[HSEsol] Co5Ru4 [I4/mmm]: density of states N(E) averaged over approximately EF ± 0.4 eV = 0.583 states/eV per atom, spin polarization P close to the Fermi level = -13.01 %, max. atomic spin moment ms = 2.137 Bohr magnetons